Relaxed structures from a DFT study of the reaction O-H* + O-Zr(C5H5)(NMe2)2* → (O)2Zr(C5H5)(NMe2)* + HNMe2 (later ligand exchange; following O-H* + ZrCp(NMe2)3 → O-Zr(C5H5)(NMe2)2* + HNMe2; the grafted Zr is bonded to two O and one OH of the surface) on hydroxylated monoclinic HfO2(001), with 7.6 bridging OH per nm²

They can include metastable forms, forms that only their symmetry keeps from distorting, and reference structures, such as a clean host or a free molecule. Many lattices were held, and may come from another functional. Learned potentials proposed many of the starting structures, and made any amorphous part.

A slab (7 C, 25 H, 32 Hf, 1 N, 72 O and 1 Zr atoms), relaxed in r2SCAN+rVV10 with the first 36 atoms held:
138
Lattice="10.179 0 0 0 10.3684 0 0 0 27.5" pbc="T T F"
H 3.292 1.962 6
H 8.381 1.962 6.001
H 3.289 7.146 6
H 8.379 7.145 6
O 3.831 1.323 6.473
O 8.92 1.324 6.473
O 3.829 6.508 6.472
O 8.919 6.507 6.472
H 0.565 0.193 6.641
H 5.654 0.192 6.641
H 0.564 5.377 6.64
H 5.653 5.374 6.643
O 4.339 3.886 6.775
O 9.429 3.885 6.775
O 4.34 9.07 6.774
O 9.429 9.07 6.774
O 1.188 0.791 7.1
O 6.277 0.791 7.099
O 1.187 5.975 7.099
O 6.276 5.973 7.1
Hf 2.993 4.966 7.691
Hf 8.083 4.966 7.691
Hf 2.994 10.15 7.691
Hf 8.083 10.15 7.691
Hf 5.069 2.406 7.925
Hf 10.158 2.406 7.924
Hf 5.069 7.59 7.924
Hf 10.158 7.59 7.924
O 1.733 3.438 8.218
O 6.823 3.437 8.218
O 1.733 8.621 8.218
O 6.823 8.621 8.218
O 3.591 1.225 9.029
O 8.681 1.225 9.029
O 3.592 6.409 9.028
O 8.681 6.409 9.028
O 4.035 3.887 9.303
O 9.122 3.886 9.302
O 4.037 9.072 9.306
O 9.121 9.075 9.309
O 5.906 1.638 9.827
O 0.803 1.657 9.844
O 0.808 6.84 9.838
O 5.902 6.829 9.822
Hf 2.467 2.769 10.192
Hf 7.554 2.77 10.194
Hf 2.463 7.962 10.198
Hf 7.547 7.961 10.196
Hf 4.691 5.404 10.644
Hf 9.788 5.398 10.645
Hf 4.706 0.213 10.658
Hf 9.786 0.216 10.658
O 1.302 4.265 10.924
O 6.383 4.261 10.93
O 1.31 9.471 10.92
O 6.386 9.437 10.966
O 3.129 1.323 11.599
O 8.212 1.327 11.613
O 3.123 6.509 11.592
O 8.217 6.513 11.583
O 3.615 3.834 11.858
O 8.707 3.826 11.852
O 3.624 9.023 11.864
O 8.706 9.025 11.865
O 5.461 0.914 12.526
O 0.331 6.043 12.536
O 5.462 6.111 12.5
O 0.334 0.869 12.564
Hf 2.04 4.933 12.8
Hf 7.15 4.967 12.78
Hf 2.053 10.124 12.815
Hf 7.166 10.151 12.839
Hf 4.253 2.378 13.256
Hf 9.358 2.396 13.279
Hf 4.285 7.578 13.259
Hf 9.372 7.59 13.253
O 0.918 8.604 13.533
O 0.865 3.466 13.602
O 5.914 3.536 13.607
O 5.936 8.736 13.654
O 2.708 6.444 14.145
O 7.791 6.484 14.14
O 2.694 1.264 14.168
O 7.791 1.296 14.223
O 3.157 3.928 14.418
O 8.243 3.975 14.381
O 3.188 9.116 14.427
O 8.314 9.146 14.435
O 4.979 1.747 15.232
O 4.974 6.915 15.218
O 10.035 1.824 15.326
O 10.077 6.954 15.25
Hf 1.68 2.738 15.53
Hf 6.709 2.824 15.453
Hf 1.693 7.9 15.481
Hf 6.732 7.972 15.517
Hf 8.807 5.429 15.749
Hf 3.782 0.152 15.809
Hf 3.742 5.375 15.761
Hf 8.911 0.193 15.875
O 0.577 9.626 16.069
O 0.473 4.404 16.292
O 5.567 4.411 16.332
O 5.481 9.496 16.492
H 1.155 10.23 16.592
O 2.396 1.249 16.706
O 7.268 1.307 16.724
H 1.092 5.031 16.725
H 6.21 5.104 16.654
O 2.392 6.439 16.697
O 7.366 6.396 16.656
O 8.034 3.807 16.902
O 7.905 8.961 16.911
O 2.92 3.811 16.977
O 2.846 8.986 16.998
H 8.748 3.202 17.135
H 3.485 3.157 17.397
H 3.426 8.317 17.375
Zr 6.812 10.218 17.989
N 9.085 0.335 18.23
H 0.258 1.984 18.425
H 9.664 8.678 18.426
H 3.772 0.972 18.649
H 8.707 2.372 18.689
C 9.48 1.612 18.827
H 0.782 9.837 18.768
C 9.881 9.651 18.871
C 4.667 0.702 19.203
H 5.796 2.622 19.365
C 5.71 1.569 19.606
H 4.337 8.897 19.575
C 4.956 9.775 19.705
H 9.625 1.512 19.913
H 9.665 9.602 19.951
C 6.647 0.812 20.346
C 6.177 9.842 20.414
H 7.558 1.186 20.792
H 6.667 9.022 20.924

A slab (7 C, 25 H, 32 Hf, 1 N, 72 O and 1 Zr atoms), relaxed in r2SCAN+rVV10 with the first 36 atoms held:
138
Lattice="10.179 0 0 0 10.3684 0 0 0 27.5" pbc="T T F"
H 3.292 1.962 6
H 8.381 1.962 6.001
H 3.289 7.146 6
H 8.379 7.145 6
O 3.831 1.323 6.473
O 8.92 1.324 6.473
O 3.829 6.508 6.472
O 8.919 6.507 6.472
H 0.565 0.193 6.641
H 5.654 0.192 6.641
H 0.564 5.377 6.64
H 5.653 5.374 6.643
O 4.339 3.886 6.775
O 9.429 3.885 6.775
O 4.34 9.07 6.774
O 9.429 9.07 6.774
O 1.188 0.791 7.1
O 6.277 0.791 7.099
O 1.187 5.975 7.099
O 6.276 5.973 7.1
Hf 2.993 4.966 7.691
Hf 8.083 4.966 7.691
Hf 2.994 10.15 7.691
Hf 8.083 10.15 7.691
Hf 5.069 2.406 7.925
Hf 10.158 2.406 7.924
Hf 5.069 7.59 7.924
Hf 10.158 7.59 7.924
O 1.733 3.438 8.218
O 6.823 3.437 8.218
O 1.733 8.621 8.218
O 6.823 8.621 8.218
O 3.591 1.225 9.029
O 8.681 1.225 9.029
O 3.592 6.409 9.028
O 8.681 6.409 9.028
O 4.035 3.887 9.303
O 9.121 3.885 9.302
O 4.031 9.071 9.312
O 9.128 9.075 9.301
O 5.903 1.637 9.826
O 0.808 1.654 9.844
O 0.805 6.841 9.836
O 5.907 6.823 9.821
Hf 2.47 2.77 10.196
Hf 7.55 2.768 10.192
Hf 2.457 7.964 10.205
Hf 7.556 7.955 10.187
Hf 4.692 5.408 10.647
Hf 9.788 5.394 10.642
Hf 4.689 0.218 10.656
Hf 9.801 0.209 10.662
O 1.308 4.268 10.918
O 6.374 4.251 10.942
O 6.373 9.434 10.941
O 1.316 9.467 10.946
O 3.12 1.324 11.612
O 8.218 1.327 11.605
O 3.122 6.513 11.591
O 8.216 6.503 11.582
O 8.706 9.01 11.832
O 3.624 3.823 11.861
O 8.698 3.836 11.854
O 3.623 9.037 11.888
O 5.457 0.919 12.513
O 0.351 6.052 12.517
O 5.448 6.109 12.509
O 0.334 0.866 12.575
Hf 2.058 4.94 12.79
Hf 7.131 4.959 12.793
Hf 7.14 10.134 12.785
Hf 2.077 10.141 12.864
Hf 9.38 7.568 13.231
Hf 4.256 2.37 13.28
Hf 9.35 2.401 13.261
Hf 4.278 7.602 13.283
O 0.851 3.484 13.579
O 5.92 3.514 13.642
O 0.904 8.633 13.561
O 5.942 8.729 13.643
O 2.696 6.461 14.145
O 7.801 6.466 14.134
O 2.707 1.302 14.202
O 7.748 1.274 14.199
O 8.302 9.119 14.347
O 3.163 3.935 14.401
O 8.234 3.957 14.402
O 3.191 9.155 14.501
O 4.999 6.901 15.195
O 10.071 6.944 15.238
O 5.019 1.709 15.302
O 9.991 1.827 15.263
Hf 1.636 2.733 15.491
Hf 6.729 2.806 15.488
Hf 1.672 7.944 15.496
Hf 6.747 7.966 15.515
Hf 8.857 0.149 15.698
Hf 3.743 5.392 15.723
Hf 8.804 5.423 15.758
Hf 3.774 0.216 16.049
O 0.486 9.645 16.146
O 0.437 4.412 16.313
O 5.589 4.435 16.286
O 5.476 9.331 16.492
H 1.118 10.363 16.488
H 1.09 5.089 16.608
H 6.216 5.119 16.642
O 2.143 1.199 16.691
O 2.391 6.435 16.689
O 7.4 6.439 16.682
O 7.47 1.291 16.819
O 2.922 3.783 16.846
O 8.007 3.816 16.948
O 7.943 9.097 16.857
O 2.766 8.953 17.033
H 8.656 3.184 17.274
H 3.3 8.247 17.41
H 2.701 3.809 17.779
H 4.912 2.773 17.892
Zr 6.643 10.225 17.972
N 4.569 0.702 18.231
C 4.522 2.101 18.656
H 3.479 2.388 18.855
H 9.705 10.335 18.989
H 2.732 0.072 19.096
H 4.013 9.228 19.162
C 3.811 10.301 19.234
H 8.392 8.046 19.409
C 8.746 10.243 19.486
H 5.082 2.268 19.588
C 8.061 9.027 19.72
H 8.187 1.986 19.934
C 7.95 0.931 19.979
H 4.074 0.251 20.251
C 6.835 9.333 20.352
C 6.767 0.374 20.51
H 6.086 8.62 20.672
H 5.967 0.921 20.985

A slab (7 C, 25 H, 32 Hf, 1 N, 72 O and 1 Zr atoms), relaxed in r2SCAN+rVV10 with the first 36 atoms held:
138
Lattice="10.179 0 0 0 10.3684 0 0 0 27.5" pbc="T T F"
H 3.292 1.962 6
H 8.381 1.962 6.001
H 3.289 7.146 6
H 8.379 7.145 6
O 3.831 1.323 6.473
O 8.92 1.324 6.473
O 3.829 6.508 6.472
O 8.919 6.507 6.472
H 0.565 0.193 6.641
H 5.654 0.192 6.641
H 0.564 5.377 6.64
H 5.653 5.374 6.643
O 4.339 3.886 6.775
O 9.429 3.885 6.775
O 4.34 9.07 6.774
O 9.429 9.07 6.774
O 1.188 0.791 7.1
O 6.277 0.791 7.099
O 1.187 5.975 7.099
O 6.276 5.973 7.1
Hf 2.993 4.966 7.691
Hf 8.083 4.966 7.691
Hf 2.994 10.15 7.691
Hf 8.083 10.15 7.691
Hf 5.069 2.406 7.925
Hf 10.158 2.406 7.924
Hf 5.069 7.59 7.924
Hf 10.158 7.59 7.924
O 1.733 3.438 8.218
O 6.823 3.437 8.218
O 1.733 8.621 8.218
O 6.823 8.621 8.218
O 3.591 1.225 9.029
O 8.681 1.225 9.029
O 3.592 6.409 9.028
O 8.681 6.409 9.028
O 4.035 3.887 9.304
O 9.123 3.886 9.302
O 4.037 9.071 9.306
O 9.122 9.075 9.308
O 5.906 1.639 9.827
O 0.804 1.656 9.844
O 0.808 6.839 9.839
O 5.901 6.83 9.824
Hf 2.468 2.768 10.193
Hf 7.554 2.771 10.195
Hf 2.463 7.961 10.199
Hf 7.549 7.96 10.195
Hf 4.69 5.405 10.646
Hf 9.788 5.396 10.646
Hf 4.707 0.212 10.657
Hf 9.787 0.215 10.658
O 1.302 4.264 10.926
O 6.384 4.265 10.927
O 1.31 9.47 10.922
O 6.387 9.437 10.963
O 3.128 1.321 11.599
O 8.214 1.327 11.608
O 3.122 6.51 11.593
O 8.218 6.512 11.584
O 3.614 3.833 11.86
O 8.707 3.825 11.852
O 3.624 9.024 11.865
O 8.708 9.023 11.864
O 5.463 0.911 12.52
O 0.332 6.039 12.538
O 5.459 6.111 12.507
O 0.333 0.866 12.566
Hf 2.04 4.929 12.802
Hf 7.15 4.967 12.78
Hf 2.051 10.122 12.817
Hf 7.168 10.151 12.837
Hf 4.255 2.37 13.253
Hf 9.355 2.395 13.279
Hf 4.285 7.586 13.26
Hf 9.369 7.587 13.255
O 0.921 8.594 13.534
O 0.869 3.463 13.606
O 5.917 3.527 13.592
O 5.936 8.741 13.657
O 2.711 6.439 14.144
O 7.785 6.484 14.143
O 2.69 1.267 14.167
O 7.793 1.291 14.211
O 3.168 3.915 14.429
O 8.241 3.975 14.379
O 3.185 9.122 14.431
O 8.317 9.138 14.433
O 4.977 1.737 15.224
O 4.959 6.942 15.229
O 10.027 1.828 15.325
O 10.079 6.943 15.254
Hf 6.7 2.829 15.445
Hf 1.675 2.722 15.529
Hf 1.693 7.895 15.484
Hf 6.725 7.985 15.524
Hf 3.753 5.373 15.744
Hf 3.766 0.159 15.821
Hf 8.798 5.428 15.752
Hf 8.917 0.177 15.875
O 0.58 9.617 16.066
O 0.457 4.402 16.309
O 5.594 4.445 16.288
O 5.461 9.51 16.51
H 1.173 10.267 16.534
H 1.095 5.093 16.607
H 6.233 5.145 16.612
O 2.317 1.192 16.694
O 7.296 1.317 16.696
O 2.384 6.409 16.699
O 7.364 6.409 16.663
O 2.962 3.77 16.927
O 8.031 3.805 16.904
O 7.872 8.991 16.909
O 2.848 8.955 16.995
H 8.753 3.192 17.086
H 3.454 8.293 17.344
H 2.64 3.903 17.823
Zr 6.783 10.285 17.981
N 9.08 0.306 18.244
H 4.326 2.089 18.253
H 9.583 8.628 18.42
H 0.377 1.816 18.534
H 8.86 2.38 18.625
H 0.746 9.736 18.753
C 4.922 1.486 18.932
C 9.534 1.554 18.855
C 9.841 9.587 18.87
H 3.74 9.973 19.07
C 4.614 0.172 19.364
H 6.646 2.816 19.379
C 6.136 1.875 19.542
H 9.563 1.474 19.953
H 9.637 9.538 19.953
C 5.648 10.112 20.233
C 6.589 0.803 20.345
H 5.696 9.16 20.748
H 7.491 0.791 20.944
